Simulation summary

At the SG4 level, a (1 0 0) slab of FrLiZnPo2 in #119 (thickness t = 9.1 Å) (remark: doubtful: it includes the strain energy of another functional's geometry) shows a specific surface energy of 0.25 J m⁻².
At the hybrid DFT (HSE06) level, Cd4Zn3S6Se in #160 shows an a of 4.034 angstrom and a cell length c of 70.06 angstrom.
At the hybrid DFT (HSE06) level, a (10-10) slab of BaPd2Au in #166 (thickness t = 6.7 Å) (remark: doubtful: it includes the strain energy of another functional's geometry) shows a specific surface energy of 0.89 J m⁻².
According to DFT-LDA, a neutral vacant O site (site 4 of 4) in zinc metastannate (ZnSnO3) in #30 (relative to the pure elements, supercell of 40 atoms) (remark: doubtful: it includes the strain energy of another functional's geometry) has an energy of formation of 3.61 eV.
According to DFT-LDA, a neutral vanadium-on-Ru antisite in V6RuPd in #200 (periodic cell with 32 atoms) has a near-Fermi-level density of states (DOS, window half-width ≈ 0.4 eV) of 1.038 states/eV per atom.
At the hybrid DFT (HSE06) level, a (0 0 1) slab of ZrAuGa in #62 (thickness t = 11.8 Å) shows a calculated band gap of 0.00 eV.
At the DFT-LDA level, a neutral vacant Nb site in Nb2CrMn in #123 (relative to the pure elements, supercell of 32 atoms) (remark: doubtful: it includes the strain energy of another functional's geometry) shows an energy of formation of 4.90 eV.
At the hybrid DFT (HSE06) level, TiV3ZnAlC2 in #8 (remark: doubtful: it includes the strain energy of another functional's geometry) shows a formation energy of -0.61 eV atom⁻¹.
At the PET-OMat-S (machine-learned potential) level, InGa4PSb4 in #160 shows an elastic stiffness constant C44 of 23.38 GPa, a νH of 0.265, a Vickers hardness (empirical model) of 3.764 GPa, a longitudinal sound velocity vl (polycrystalline) of 3.892 km s⁻¹, a polycrystalline shear wave velocity of 2.202 km s⁻¹ and a Debye temperature derived from elastic moduli of 236.1 K.
According to DFT-LDA, Ga8BiSe7 in #39 (widely separated impurity pair) (remark: doubtful: it includes the strain energy of another functional's geometry) has a pair association energy (negative favors association) of -0.021 eV.
According to DFT (PBEsol), a (1 0 0) slab of BaPdGe3 in #107 (thickness t = 6.8 Å) has a specific surface energy of 0.85 J m⁻².
At the SevenNet-l3i5 (machine-learned potential) level, Rh5CuAl4 in #123 shows a lowest q = 0 optical phonon frequency ν_opt (minus sign if imaginary) of 62.09 cm⁻¹.